When IrCo3 (P-6m2) (+1% biaxial strain in the (0001) plane) is calculated with DFT-PBE, the net magnetization is 1.3 Bohr magnetons per atom.